Relaxed structures from a DFT study of Ga on Al's site near the interface of amorphous Al2O3 on amorphous InGa3Zn2O8

They can include metastable forms and reference structures, such as a clean host or a free molecule. Learned potentials proposed many of the starting structures, and made any amorphous part.

A periodic cell (Al51Ga31In10O158Zn20, charge -1, net moment 1 μB), relaxed in r2SCAN:
270
Lattice="11 0 0 0 11 0 0 0 25.3497" pbc="T T T"
Ga 8.355 3.915 0.232
O 7.857 9.391 0.216
O 0.273 9.905 0.273
In 2.492 3.902 0.453
Zn 7.573 0.348 0.726
Zn 3.591 0.674 0.685
O 5.585 7.196 0.72
Ga 9.573 9.094 0.927
Ga 5.523 5.233 0.972
Ga 3.426 7.348 1.004
O 5.761 3.191 1.207
O 3.667 5.473 1.155
O 8.944 5.47 1.15
O 1.502 7.729 1.192
In 10.978 6.19 1.26
O 8.966 2.822 1.602
O 2.975 2.28 1.678
Zn 10.91 2.856 1.705
O 3.283 10.086 1.712
O 0.344 0.975 1.765
Zn 1.425 9.715 1.903
O 8.974 10.561 2.124
O 6.258 0.353 2.173
O 0.794 4.449 2.308
O 9.851 7.802 2.323
Ga 6.02 2.095 2.621
O 5.993 5.511 2.801
Zn 8.289 6.407 2.763
O 3.915 7.814 2.783
O 7.238 8.005 3.073
Ga 10.268 0.373 3.177
Zn 8.7 3.667 3.284
Ga 5.609 7.289 3.339
Ga 3.836 9.848 3.44
Ga 2.809 2.007 3.462
In 7.275 10.018 3.471
O 0.368 9.828 3.602
O 0.932 6.71 3.839
O 4.632 2.538 3.867
O 7.269 2.46 3.928
Zn 4.762 4.575 3.913
Ga 10.696 8.067 3.96
O 2.85 0.331 4.114
Ga 1.256 4.803 4.071
O 9.995 1.891 4.256
O 8.717 5.249 4.292
Zn 2.772 7.133 4.325
O 5.405 9.758 4.387
O 1.74 2.945 4.578
O 3.091 5.215 4.669
O 8.683 10.696 4.897
O 2.941 8.905 5.039
Zn 1.595 10.342 5.134
Ga 8.299 1.535 5.202
O 5.16 7.218 5.165
Ga 5.47 2.449 5.571
O 5.892 4.259 5.617
O 10.031 7.999 5.64
O 0.508 4.708 5.815
Zn 10.696 2.91 5.864
Ga 4.614 8.851 5.975
O 6.64 1.131 6.084
In 7.812 5 6.203
Zn 4.807 5.853 6.412
O 8.739 2.88 6.487
In 2.428 3.873 6.541
Zn 10.746 6.332 6.601
O 4.027 2.43 6.737
In 9.127 9.586 6.686
O 0.557 10.296 6.703
O 4.532 10.449 6.992
O 7.088 9.163 7.191
O 0.942 2.465 7.435
Ga 6.315 10.815 7.382
O 9.188 5.746 7.495
O 1.335 7.054 7.484
O 6.324 6.005 7.647
Zn 1.512 0.604 7.749
O 3.646 5.094 7.752
O 4.221 8.047 7.779
Ga 0.856 8.749 7.787
O 8.84 0.267 8.061
Ga 4.434 1.921 8.452
In 8.032 2.233 8.472
O 10.114 8.883 8.496
O 6.121 1.173 8.69
Zn 2.901 6.716 8.697
Ga 3.862 9.785 8.673
In 6.195 7.825 8.765
O 3.138 0.736 8.901
Ga 5.455 4.832 8.947
O 2.036 9.512 8.926
O 7.129 4.005 9.13
Ga 0.367 2.743 9.211
Zn 8.779 5.138 9.258
O 9.646 3.23 9.524
O 5.49 9.701 9.628
O 0.247 0.879 9.714
O 4.509 3.294 9.668
O 1.63 3.963 9.799
Ga 9.592 10.918 9.762
Ga 9.514 7.915 9.936
O 4.869 6.309 9.955
O 7.791 7.321 9.988
Zn 1.896 0.041 10.364
O 10.085 6.239 10.372
Zn 6.304 0.236 10.557
O 8.208 0.988 10.559
O 2.162 6.944 10.635
Ga 3.088 3.354 10.818
O 9.81 9.48 11.009
In 0.785 5.422 11.148
O 3.003 9.831 11.336
O 2.455 1.771 11.534
In 9.133 2.584 11.638
Zn 7.842 6.306 11.73
Ga 4.423 6.387 11.747
Ga 2.21 8.318 11.904
O 5.323 1.043 12.044
O 0.001 3.525 11.97
O 3.521 4.691 12.039
O 8.236 4.465 12.152
O 6.078 6.901 12.407
Zn 3.672 0.207 12.515
O 10.292 1.099 12.838
Ga 1.073 1.578 12.799
Ga 9.861 9.109 12.853
O 3.504 7.488 12.985
O 8.515 7.829 12.981
O 0.65 8.344 13.008
O 0.636 5.652 13.278
Ga 6.186 1.88 13.39
O 1.967 0.091 13.506
Ga 6.748 8.246 13.521
O 8.029 2.126 13.628
O 5.992 3.692 13.662
Al 0.071 4.059 13.678
Al 7.836 4.088 13.829
Zn 4.112 4.151 13.758
O 6.587 10.043 13.762
O 1.303 2.864 14.072
Al 0.727 7.064 14.272
O 9.73 10.032 14.442
Ga 9.459 0.953 14.586
O 9.566 4.032 14.591
O 7.518 5.607 14.785
Al 3.764 7.512 14.814
O 4.226 5.716 15.017
O 5.53 1.371 15.105
O 5.788 7.625 15.081
O 3.392 9.314 15.089
Al 2.032 10.491 15.134
O 2.115 6.802 15.271
O 10.367 7.295 15.333
Al 6.499 10.855 15.295
O 3.32 3.44 15.501
Al 5.901 5.8 15.611
Al 8.802 6.508 15.708
Al 1.488 2.523 15.84
O 8.089 0.378 15.907
O 10.576 1.909 15.901
Al 2.582 5.141 15.884
Al 9.986 9.009 15.949
O 2.333 0.97 16.037
O 0.717 9.671 16.038
O 0.889 4.292 16.119
O 8.301 8.227 16.077
Al 4.828 2.707 16.155
Al 9.895 3.587 16.385
O 5.866 4.133 16.467
O 5.776 9.822 16.5
Al 6.627 8.23 16.719
Al 4.111 9.381 16.726
O 8.171 2.879 16.933
O 9.062 5.199 16.906
O 4.122 7.671 17.016
O 6.744 6.389 17.159
Al 7.397 4.43 17.332
Al 8.053 1.222 17.47
O 2.722 5.325 17.627
O 2.964 10.217 17.647
O 4.398 1.954 17.651
O 1.636 2.542 17.805
Al 1.214 9.639 17.769
Al 2.768 1.041 17.916
O 10.274 9.131 18.092
O 10.394 3.476 18.215
Al 1.261 4.359 18.229
Al 2.967 6.998 18.16
O 1.5 7.976 18.231
O 6.625 0.62 18.324
O 6.943 8.562 18.443
O 9.447 0.826 18.487
Al 0.014 1.816 18.549
O 0.977 0.212 18.595
O 0.21 5.758 18.558
Al 9.563 5.077 18.946
Al 7.353 6.854 18.903
Al 10.848 7.454 18.94
O 7.637 4.804 19.041
O 9.093 6.894 19.072
Al 5.223 1.549 19.198
Al 9.543 10.253 19.341
Al 6.466 10.068 19.376
O 4.809 9.358 19.645
O 3.491 0.949 19.664
O 3.548 6.817 19.797
O 1.926 4.268 20.037
O 6.063 2.873 20.125
O 6.065 6.503 20.072
O 8.047 10.082 20.226
O 0.542 1.896 20.268
Al 1.065 0.154 20.486
Ga 6.211 4.705 20.532
O 5.793 0.453 20.618
O 2.195 9.756 20.592
O 9.868 4.734 20.675
O 0.273 7.519 20.665
Al 4.982 7.852 20.654
Al 3.875 10.488 20.676
Al 2.984 5.499 20.801
O 10.52 10.322 20.777
Al 1.373 3.059 21.227
O 4.381 4.597 21.407
Al 6.653 1.797 21.502
Al 0.116 5.856 21.533
Al 1.811 8.166 21.537
O 6.319 8.611 21.634
O 1.87 6.263 21.929
O 3.668 8.222 21.898
Al 7.687 9.589 21.895
O 8.332 2.361 21.973
O 7.299 4.911 22.083
Al 8.972 4.229 22.154
O 1.084 0.392 22.284
O 2.739 2.451 22.252
O 0.473 3.985 22.397
O 3.995 10.948 22.485
Al 10.701 10.182 22.6
Al 4.179 3.392 22.678
O 9.17 9.069 22.729
O 7.177 0.133 22.838
O 5.688 2.478 22.841
O 9.861 6.052 22.777
Al 2.552 0.829 23.049
O 0.889 8.829 23.039
O 5.072 6.399 23.415
Al 8.531 1.396 23.473
Al 6.646 5.785 23.475
Al 4.283 7.919 23.494
Al 5.45 10.813 23.534
Al 9.311 7.486 23.564
O 10.017 0.49 23.883
O 9.318 3.763 23.949
Al 0.085 3.973 24.081
O 7.645 7.129 24.069
O 5.446 9.157 24.16
O 4.079 3.491 24.436
O 2.948 8.021 24.638
O 2.147 0.561 24.705
Al 5.74 2.609 24.774
O 6.68 4.592 24.845
Al 1.121 8.394 24.787
O 5.156 0.879 24.9
O 7.566 1.932 24.868
O 0.96 5.18 24.999
O 10.332 7.712 24.997
O 0.552 2.602 25.094
Al 6.64 8.216 25.089
Al 0.439 0.758 25.243

A periodic cell (Al51Ga31In10O158Zn20), relaxed in r2SCAN:
270
Lattice="11 0 0 0 11 0 0 0 25.3497" pbc="T T T"
O 7.875 9.382 0.216
Ga 8.349 3.955 0.307
O 0.302 9.931 0.295
In 2.531 3.908 0.445
Zn 7.54 0.313 0.655
Zn 3.613 0.679 0.699
O 5.61 7.228 0.71
Ga 5.548 5.257 0.947
Ga 9.599 9.109 0.931
Ga 3.457 7.367 1.012
O 3.696 5.488 1.141
O 8.986 5.506 1.147
O 5.824 3.194 1.197
O 1.539 7.756 1.198
In 0.022 6.22 1.275
O 8.995 2.848 1.633
O 3.015 2.293 1.683
Zn 10.941 2.887 1.731
O 3.308 10.09 1.722
O 0.375 1.008 1.79
Zn 1.45 9.721 1.924
O 8.996 10.565 2.126
O 6.285 0.351 2.164
O 0.821 4.477 2.323
O 9.88 7.811 2.327
Ga 6.05 2.092 2.614
O 6.014 5.519 2.784
Zn 8.324 6.4 2.79
O 3.944 7.818 2.789
O 7.274 7.998 3.097
Ga 10.285 0.382 3.177
Zn 8.72 3.637 3.343
Ga 5.637 7.294 3.344
Ga 2.837 2.012 3.464
Ga 3.862 9.854 3.451
In 7.3 10.018 3.454
O 0.385 9.841 3.611
O 4.66 2.538 3.86
Zn 4.791 4.575 3.9
O 0.957 6.726 3.85
O 7.279 2.429 3.952
Ga 10.717 8.081 3.968
O 2.869 0.338 4.119
Ga 1.285 4.817 4.082
O 9.999 1.883 4.277
O 8.714 5.233 4.322
Zn 2.8 7.142 4.335
O 5.436 9.761 4.386
O 1.765 2.95 4.575
O 3.121 5.218 4.667
O 8.684 10.679 4.915
O 2.968 8.918 5.039
Zn 1.62 10.353 5.145
Ga 8.307 1.507 5.234
O 5.172 7.222 5.166
Ga 5.497 2.44 5.565
O 5.903 4.255 5.613
O 10.014 7.981 5.627
O 0.523 4.701 5.816
Zn 10.688 2.922 5.882
Ga 4.643 8.857 5.981
O 6.652 1.129 6.127
In 7.795 4.992 6.241
Zn 4.784 5.853 6.399
O 8.753 2.854 6.509
In 2.435 3.845 6.535
Zn 10.741 6.321 6.604
O 4.047 2.43 6.725
In 9.109 9.554 6.691
O 0.53 10.285 6.674
O 4.538 10.453 6.989
O 7.068 9.148 7.185
O 0.945 2.452 7.435
O 1.359 7.049 7.422
Ga 6.314 10.803 7.425
O 9.198 5.711 7.503
O 6.296 6.015 7.636
O 3.629 5.084 7.735
Zn 1.465 0.567 7.779
O 4.207 8.05 7.785
Ga 0.849 8.728 7.751
O 8.817 0.231 8.084
Ga 4.428 1.917 8.444
O 10.108 8.798 8.441
In 8.028 2.218 8.495
O 6.113 1.18 8.709
Zn 2.876 6.699 8.704
Ga 3.845 9.791 8.664
In 6.166 7.817 8.78
O 3.133 0.736 8.882
Ga 5.427 4.827 8.93
O 2.006 9.546 8.871
O 7.11 4.004 9.045
Ga 0.359 2.745 9.208
Zn 8.752 5.141 9.284
O 9.641 3.226 9.533
O 5.496 9.724 9.597
O 0.237 0.872 9.682
O 4.485 3.294 9.653
O 1.606 3.958 9.809
Ga 9.568 10.948 9.793
O 4.827 6.295 9.942
Ga 9.498 7.896 9.912
O 7.778 7.287 9.955
Zn 1.901 0.052 10.363
O 10.062 6.229 10.383
Zn 6.279 0.258 10.578
O 8.194 1.02 10.559
O 2.078 6.932 10.592
Ga 3.067 3.34 10.816
O 9.793 9.478 10.956
In 0.742 5.394 11.199
O 2.987 9.795 11.291
O 2.433 1.739 11.492
In 9.153 2.608 11.675
Ga 4.415 6.362 11.75
Zn 7.827 6.319 11.759
Ga 2.16 8.294 11.87
O 3.516 4.668 12.03
O 5.293 1.02 12.065
O 10.993 3.547 12.055
O 8.162 4.449 12.1
O 6.052 6.936 12.369
Zn 3.661 0.143 12.523
O 10.279 1.058 12.782
Ga 1.054 1.538 12.769
Ga 9.832 9.125 12.817
O 3.461 7.477 12.938
O 8.458 7.887 12.921
O 0.603 8.339 12.979
O 0.671 5.659 13.297
Ga 6.173 1.825 13.436
O 1.949 0.037 13.479
Ga 6.701 8.266 13.534
O 8.019 2.098 13.603
O 5.966 3.646 13.667
Al 0.152 4.073 13.842
Zn 4.08 4.092 13.757
Al 7.815 4.088 13.804
O 6.544 10.065 13.796
O 1.375 2.787 14.018
Al 0.676 7.078 14.284
O 9.691 10.055 14.394
Ga 9.428 0.972 14.565
O 9.523 4.019 14.555
O 7.494 5.631 14.69
Al 3.743 7.509 14.755
O 4.168 5.701 14.968
O 5.701 7.63 15.037
O 3.368 9.3 15.091
Al 1.999 10.47 15.125
O 5.517 1.343 15.153
O 2.086 6.854 15.277
O 10.27 7.305 15.292
Al 6.488 10.819 15.364
O 3.296 3.428 15.514
Al 5.868 5.789 15.54
Al 1.489 2.52 15.799
O 0.827 4.317 15.822
Al 2.529 5.149 15.83
Al 8.672 6.541 15.763
O 8.084 0.389 15.921
O 10.555 1.934 15.858
Al 9.921 9.019 15.875
O 2.295 0.948 16.032
O 0.657 9.664 16.03
O 8.245 8.294 16.087
Al 4.814 2.712 16.172
Al 9.825 3.619 16.354
O 5.827 4.141 16.463
O 5.765 9.771 16.569
Al 4.087 9.344 16.726
Al 6.612 8.151 16.84
O 8.141 2.952 16.867
O 9.057 5.251 16.935
O 6.774 6.356 17.003
O 4.123 7.648 17.079
Al 8.041 1.31 17.443
Al 7.346 4.543 17.359
O 2.586 5.312 17.585
O 2.941 10.199 17.644
O 4.347 1.969 17.67
O 1.612 2.592 17.748
Al 1.169 9.635 17.758
Al 2.734 1.036 17.89
Al 2.888 6.974 18.118
O 10.419 3.525 18.173
O 10.259 9.144 18.18
O 6.606 0.713 18.303
Al 1.194 4.382 18.326
O 1.46 7.985 18.252
O 9.446 0.902 18.454
Al 0.014 1.855 18.509
O 7.005 8.654 18.511
O 0.965 0.23 18.57
O 0.134 5.804 18.583
Al 9.479 5.108 18.965
Al 10.818 7.495 19.015
O 7.698 4.562 19.084
Al 5.174 1.593 19.211
O 9.049 6.928 19.332
Al 6.463 10.184 19.333
Al 9.571 10.36 19.337
O 3.415 0.95 19.671
Al 7.451 7.451 19.734
O 4.852 9.329 19.695
O 3.46 6.786 19.768
O 5.998 6.421 19.935
O 1.898 4.287 20.07
O 0.559 1.919 20.233
O 6.021 2.818 20.221
O 8.058 10.262 20.217
Ga 6.301 4.652 20.43
Al 1.117 0.177 20.455
Al 4.874 7.735 20.503
O 5.709 0.429 20.573
O 2.223 9.744 20.618
O 9.926 4.731 20.679
O 0.298 7.521 20.729
Al 3.897 10.505 20.669
Al 2.987 5.479 20.837
O 10.55 10.365 20.779
Al 1.391 3.035 21.244
O 6.826 8.279 21.27
O 4.399 4.613 21.414
Al 6.678 1.687 21.571
Al 0.153 5.843 21.553
Al 1.835 8.173 21.553
O 3.769 8.168 21.874
Al 7.775 9.639 21.865
O 8.363 2.377 21.985
O 7.339 4.942 22.04
O 1.902 6.27 21.981
Al 8.988 4.235 22.097
O 1.115 0.451 22.26
O 2.781 2.468 22.257
O 0.502 3.967 22.42
O 3.988 10.929 22.496
Al 10.749 10.245 22.6
O 7.031 0.061 22.707
Al 4.232 3.403 22.675
O 9.895 6.005 22.831
O 9.231 9.12 22.751
O 5.718 2.455 22.879
Al 2.578 0.852 23.049
O 0.942 8.883 23.054
Al 6.694 5.783 23.447
O 5.104 6.352 23.455
Al 4.295 7.853 23.495
Al 5.439 10.797 23.529
Al 8.832 1.808 23.607
Al 9.36 7.502 23.554
O 10.105 0.599 23.924
O 9.355 3.632 23.96
O 7.688 7.137 24.034
O 5.527 9.091 24.009
Al 0.132 4.012 24.098
O 4.12 3.478 24.447
O 2.983 8.041 24.641
O 2.179 0.585 24.709
Al 5.768 2.57 24.773
O 6.745 4.625 24.848
Al 1.152 8.43 24.795
O 5.201 0.828 24.933
O 7.594 1.929 24.871
O 0.993 5.219 25.012
O 10.368 7.738 24.995
O 0.61 2.65 25.13
Al 6.676 8.205 25.052
Al 0.488 0.789 25.275

A periodic cell (Al51Ga31In10O158Zn20), relaxed in r2SCAN:
270
Lattice="11 0 0 0 11 0 0 0 25.3497" pbc="T T T"
O 7.847 9.383 0.237
Ga 8.345 3.905 0.251
O 0.259 9.902 0.293
In 2.491 3.898 0.458
Zn 7.549 0.333 0.73
Zn 3.58 0.671 0.685
O 5.592 7.201 0.765
Ga 9.564 9.086 0.939
Ga 5.518 5.233 0.98
Ga 3.413 7.344 1.014
O 5.763 3.183 1.224
O 3.662 5.471 1.169
O 8.935 5.457 1.182
O 1.491 7.724 1.202
In 10.965 6.186 1.256
O 8.954 2.813 1.63
O 2.968 2.279 1.687
Zn 10.9 2.859 1.711
O 3.272 10.094 1.73
O 0.338 0.978 1.776
Zn 1.419 9.705 1.909
O 6.252 0.343 2.193
O 8.962 10.549 2.151
O 0.774 4.453 2.329
O 9.845 7.792 2.336
Ga 6.015 2.085 2.633
O 5.985 5.501 2.815
Zn 8.285 6.399 2.79
O 3.898 7.815 2.795
O 7.238 7.99 3.127
Ga 10.267 0.369 3.176
Zn 8.667 3.669 3.294
Ga 5.596 7.283 3.33
Ga 2.802 2.001 3.468
Ga 3.826 9.848 3.455
In 7.266 10.007 3.486
O 0.359 9.823 3.609
O 4.625 2.532 3.878
Zn 4.754 4.567 3.92
O 0.931 6.708 3.876
O 7.255 2.442 3.958
Ga 10.692 8.063 3.969
O 2.842 0.331 4.135
Ga 1.247 4.803 4.084
O 9.99 1.856 4.288
O 8.702 5.231 4.325
Zn 2.774 7.127 4.347
O 5.394 9.76 4.403
O 1.732 2.937 4.588
O 3.086 5.199 4.686
O 8.649 10.675 4.936
O 2.926 8.908 5.054
Zn 1.58 10.342 5.138
Ga 8.295 1.516 5.224
O 5.125 7.216 5.164
Ga 5.476 2.441 5.573
O 5.888 4.253 5.634
O 10.017 7.99 5.645
O 0.505 4.691 5.832
Zn 10.695 2.896 5.869
Ga 4.599 8.849 5.984
O 6.639 1.133 6.124
In 7.797 4.981 6.234
Zn 4.788 5.853 6.414
O 8.746 2.855 6.513
In 2.427 3.856 6.537
Zn 10.734 6.321 6.6
O 4.032 2.428 6.741
In 9.114 9.569 6.705
O 0.525 10.291 6.694
O 4.523 10.443 7.002
O 7.078 9.158 7.21
O 0.947 2.445 7.445
Ga 6.3 10.804 7.406
O 9.185 5.726 7.505
O 1.341 7.045 7.453
O 6.302 6.012 7.65
Zn 1.494 0.57 7.77
O 3.63 5.085 7.752
O 4.202 8.044 7.8
Ga 0.846 8.731 7.761
O 8.839 0.244 8.098
Ga 4.431 1.918 8.455
In 8.031 2.215 8.495
O 10.111 8.825 8.471
O 6.115 1.171 8.708
Zn 2.875 6.699 8.708
Ga 3.848 9.783 8.685
In 6.175 7.821 8.779
O 3.137 0.736 8.899
Ga 5.438 4.829 8.943
O 2.008 9.543 8.885
O 7.119 3.999 9.076
Ga 0.366 2.736 9.214
Zn 8.769 5.128 9.273
O 9.649 3.224 9.543
O 5.49 9.711 9.622
O 0.241 0.875 9.719
O 4.496 3.295 9.665
O 1.609 3.957 9.819
Ga 9.579 10.94 9.804
Ga 9.505 7.904 9.928
O 4.855 6.298 9.964
O 7.779 7.321 9.982
Zn 1.9 0.044 10.367
O 10.056 6.228 10.395
Zn 6.295 0.244 10.569
O 8.201 1.015 10.574
O 2.094 6.929 10.609
Ga 3.076 3.347 10.823
O 9.798 9.478 10.99
In 0.746 5.394 11.194
O 3.006 9.801 11.295
O 2.447 1.746 11.501
In 9.161 2.602 11.678
Zn 7.856 6.313 11.737
Ga 4.445 6.364 11.765
Ga 2.198 8.294 11.879
O 3.528 4.676 12.04
O 5.309 1.032 12.05
O 0.006 3.535 12.063
O 8.197 4.458 12.126
O 6.088 6.906 12.407
Zn 3.671 0.166 12.511
O 10.287 1.052 12.804
Ga 1.062 1.546 12.769
Ga 9.862 9.12 12.847
O 3.499 7.479 12.962
O 8.515 7.843 12.966
O 0.641 8.344 12.986
O 0.671 5.658 13.296
Ga 6.184 1.869 13.393
O 1.964 0.049 13.477
Ga 6.752 8.249 13.528
O 8.029 2.112 13.613
O 5.987 3.681 13.66
Al 0.166 4.07 13.838
Zn 4.103 4.128 13.765
Al 7.831 4.093 13.817
O 6.582 10.045 13.762
O 1.384 2.788 14.029
Al 0.727 7.082 14.272
O 9.724 10.032 14.438
Ga 9.453 0.948 14.574
O 9.543 4.021 14.573
O 7.509 5.615 14.773
Al 3.763 7.515 14.798
O 4.214 5.715 14.999
O 5.527 1.369 15.107
O 5.778 7.626 15.077
O 3.402 9.314 15.082
Al 2.036 10.482 15.119
O 2.116 6.835 15.273
O 10.36 7.301 15.325
Al 6.493 10.852 15.3
O 3.32 3.443 15.513
Al 5.89 5.801 15.605
Al 8.796 6.51 15.7
Al 1.518 2.519 15.805
O 8.084 0.381 15.905
O 10.576 1.912 15.873
O 0.848 4.307 15.851
Al 2.553 5.151 15.851
Al 9.981 9.012 15.949
O 2.339 0.958 16.031
O 0.718 9.668 16.026
O 8.293 8.23 16.068
Al 4.829 2.708 16.158
Al 9.87 3.582 16.362
O 5.862 4.137 16.462
O 5.772 9.817 16.504
Al 6.624 8.228 16.721
Al 4.107 9.368 16.727
O 8.168 2.883 16.936
O 9.06 5.202 16.898
O 4.117 7.657 17.021
O 6.742 6.389 17.155
Al 7.391 4.439 17.33
Al 8.046 1.224 17.468
O 2.654 5.312 17.601
O 2.966 10.212 17.648
O 4.396 1.957 17.654
O 1.636 2.585 17.756
Al 1.214 9.643 17.757
Al 2.768 1.041 17.904
O 10.271 9.143 18.085
O 10.417 3.493 18.183
Al 2.947 6.985 18.151
O 1.49 7.978 18.228
O 6.621 0.625 18.327
Al 1.28 4.349 18.346
O 6.939 8.561 18.445
O 9.446 0.833 18.478
Al 0.012 1.82 18.52
O 0.988 0.231 18.571
O 0.219 5.753 18.588
Al 9.558 5.083 18.939
Al 7.35 6.854 18.903
Al 10.844 7.462 18.939
O 7.636 4.808 19.04
O 9.094 6.898 19.058
Al 5.218 1.558 19.202
Al 9.534 10.26 19.338
Al 6.46 10.07 19.372
O 3.48 0.959 19.662
O 4.806 9.36 19.651
O 3.539 6.797 19.786
O 6.056 2.88 20.136
O 1.949 4.252 20.077
O 6.064 6.504 20.076
O 0.552 1.912 20.238
O 8.039 10.085 20.227
Al 1.068 0.166 20.471
Ga 6.215 4.71 20.543
O 5.781 0.458 20.622
O 2.195 9.765 20.598
O 9.861 4.74 20.671
O 0.261 7.537 20.667
Al 4.977 7.853 20.651
Al 3.877 10.502 20.674
Al 2.989 5.508 20.835
O 10.521 10.335 20.765
Al 1.365 3.04 21.258
O 4.387 4.612 21.442
Al 6.647 1.799 21.511
Al 0.095 5.875 21.526
Al 1.801 8.175 21.54
O 6.309 8.61 21.645
O 1.845 6.264 21.935
O 3.659 8.192 21.899
Al 7.678 9.588 21.896
O 8.329 2.361 21.985
O 7.3 4.911 22.095
Al 8.979 4.228 22.163
O 1.074 0.418 22.272
O 2.739 2.453 22.275
O 0.438 3.961 22.406
O 3.989 10.94 22.492
Al 10.696 10.194 22.592
Al 4.181 3.392 22.697
O 9.166 9.073 22.727
O 7.17 0.13 22.845
O 9.852 6.056 22.778
O 5.687 2.473 22.857
O 0.887 8.846 23.045
Al 2.546 0.822 23.053
Al 8.523 1.389 23.481
Al 6.646 5.781 23.489
O 5.071 6.4 23.471
Al 4.274 7.918 23.501
Al 5.444 10.808 23.541
Al 9.304 7.49 23.565
O 10.015 0.489 23.889
O 9.307 3.772 23.972
Al 0.075 3.966 24.094
O 7.643 7.128 24.083
O 5.436 9.153 24.173
O 4.08 3.486 24.455
O 2.94 8.023 24.65
O 2.134 0.548 24.708
Al 5.739 2.601 24.789
Al 1.111 8.399 24.792
O 5.155 0.87 24.915
O 7.565 1.924 24.884
O 6.676 4.59 24.864
O 0.957 5.171 25.009
O 10.325 7.71 25.002
O 0.546 2.598 25.11
Al 6.629 8.209 25.098
Al 0.428 0.754 25.25
